formula  space group  system  method  remark  result
ordered Cd0.4Hg0.4Zn0.2S  R3m  -0.75% biaxial strain in the (0001) plane  Stillinger-Weber (force field)  -  strain energy per atom 1.138 meV/atom; mean biaxial stress (tension positive) -1.032 GPa
Ca2AuBi  Fm-3m  -0.75% biaxial strain in the (001) plane  SOGGA  -  strain energy per atom 1.046 meV/atom; mean biaxial stress (tension positive) -0.804 GPa
Fr2WOCl5  I4mm  +3% biaxial strain in the (001) plane  SG4  -  strain energy per atom 1.954 meV/atom; mean biaxial stress (tension positive) 0.324 GPa
BaCa3Ge8  R32  -4.5% uniaxial strain along [0001], other dimensions held  r2SCAN  -  strain energy per atom 17.38 meV/atom; uniaxial normal stress (compression negative) -5.211 GPa
Si2GeSn  Cm  -0.5% uniaxial strain along [010]  PBEsol  -  strain energy per atom 0.200 meV/atom; uniaxial normal stress (compression negative) -0.500 GPa
Zr2N2Se  P63/mmc  +1% biaxial strain in the (0001) plane, other dimensions held  AM05  -  strain energy per atom 3.419 meV/atom; mean biaxial stress (tension positive) 3.803 GPa
B3 zinc(II) oxide  -  +2.25% shear strain between [001] and [110]  PBEsol+D3(BJ)  -  strain energy per atom 1.150 meV/atom; shear stress component 1.379 GPa
Rb2TiCl4Br2  I4/mmm  +0.8% biaxial strain in the (001) plane  r2SCAN+rVV10  -  strain energy per atom 0.258 meV/atom; mean biaxial stress (tension positive) 0.182 GPa
Na2LiRhCl6  R3  +1.6% uniaxial strain along [0001], other dimensions held  vdW-DF  -  strain energy per atom 0.507 meV/atom; uniaxial normal stress (compression negative) 0.403 GPa
La4S2TeSeH4  C2/m  +1.6% biaxial strain in the (001) plane  r2SCAN  -  strain energy per atom 4.953 meV/atom; mean biaxial stress (tension positive) 2.433 GPa
ilmenite-type magnesium metagermanate  R-3  -3% biaxial strain in the (10-10) plane  OFR2  -  strain energy per atom 20.23 meV/atom; mean biaxial stress (tension positive) -11.21 GPa
FeSeS  Pmn21  +0.75% shear strain between [010] and [001]  r2SCAN  -  strain energy per atom 0.338 meV/atom; shear stress component 0.969 GPa
Pb2MgSSe2  Imm2  +1.5% uniaxial strain along [100], other dimensions held  PBEsol  -  strain energy per atom 1.728 meV/atom; uniaxial normal stress (compression negative) 1.463 GPa
ordered Bi2Se0.5Te2.5  R-3m  +0.8% uniaxial strain along [1-100]  GFN1-xTB (tight binding)  -  strain energy per atom 0.173 meV/atom; uniaxial normal stress (compression negative) 0.222 GPa
K2NiF4-type C2S  I4/mmm  +2.4% uniaxial strain along [110]  r2SCAN  -  strain energy per atom 5.497 meV/atom; uniaxial normal stress (compression negative) 6.768 GPa
HgMg3Se3Te  P3m1  -2.4% biaxial strain in the (11-20) plane  PET-OMat-S+D3(BJ) (machine-learned potential)  -  strain energy per atom 4.465 meV/atom; mean biaxial stress (tension positive) -1.022 GPa
AlSb  F-43m  +1.5% shear strain between [110] and [001]  PET-OMAD-S (machine-learned potential)  -  strain energy per atom 0.772 meV/atom; shear stress component 0.571 GPa
Na2LaO6I  R-3  +1% biaxial strain in the (11-20) plane  MACE-MPA-0 (machine-learned potential)  -  strain energy per atom 1.292 meV/atom; mean biaxial stress (tension positive) 1.434 GPa
Mo2Ru3Ni  P3m1  +0.75% shear strain between [11-20] and [1-100]  PET-OMat-S (machine-learned potential)  -  strain energy per atom 0.185 meV/atom; shear stress component 0.587 GPa
tellurium disulfide  P-3m1  +3% biaxial strain in the (0001) plane, other dimensions held  PET-OMat-S+D3(BJ) (machine-learned potential)  -  strain energy per atom 15.11 meV/atom; mean biaxial stress (tension positive) 3.101 GPa
vacancy-ordered double perovskite Rb2SnBr6  Fm-3m  +0.75% biaxial strain in the (001) plane  PBEsol  -  strain energy per atom 0.163 meV/atom; mean biaxial stress (tension positive) 0.127 GPa
Sn2GePb5  Pm  +3% biaxial strain in the (001) plane  r2SCAN  doubtful  strain energy per atom 13.63 meV/atom
Pb3Sn3S2Se4  P-3m1  +0.75% uniaxial strain along [1-100]  SG4  -  strain energy per atom 0.247 meV/atom; uniaxial normal stress (compression negative) 0.420 GPa
ordered Ga0.25Al0.75N  Amm2  +1% uniaxial strain along [100]  PBEsol  -  strain energy per atom 0.968 meV/atom; uniaxial normal stress (compression negative) 2.945 GPa
GaAl2As2Sb  Imm2  +3.6% biaxial strain in the (010) plane, other dimensions held  PET-OMAD-S (machine-learned potential)  -  strain energy per atom 26.92 meV/atom; mean biaxial stress (tension positive) 4.514 GPa
RbLiZnS2  C2/c  +4.5% biaxial strain in the (100) plane  PBEsol  -  strain energy per atom 15.21 meV/atom; mean biaxial stress (tension positive) 2.380 GPa
ordered Sc0.5Al0.5N  P-4m2  +2% biaxial strain in the (001) plane, other dimensions held  SCAN  -  strain energy per atom 11.35 meV/atom; mean biaxial stress (tension positive) 6.883 GPa
germanium(IV) selenide  I-42d  +3% biaxial strain in the (110) plane, other dimensions held  PBEsol  -  strain energy per atom 7.176 meV/atom; mean biaxial stress (tension positive) 1.333 GPa
WMoS4  P-6m2  -1% uniaxial strain along [11-20]  GFN1-xTB (tight binding)  doubtful: it relaxed to a cell whose proportions differ from the given one's by over 8%  strain energy per atom 0.920 meV/atom; uniaxial normal stress (compression negative) -1.732 GPa
Bi2Te2O7  C2/m  -2% uniaxial strain along [100]  PET-MAD-S 1.6+D3(BJ) (machine-learned potential)  -  strain energy per atom 2.387 meV/atom; uniaxial normal stress (compression negative) -2.304 GPa
AuC2N3  Cmcm  -1.2% biaxial strain in the (001) plane  r2SCAN+rVV10  -  strain energy per atom 0.555 meV/atom; mean biaxial stress (tension positive) -0.568 GPa
ordered Sc0.5In0.25Al0.25N  P2/m  +2.4% uniaxial strain along [100]  PET-OMAD-S (machine-learned potential)  -  strain energy per atom 5.419 meV/atom; uniaxial normal stress (compression negative) 6.524 GPa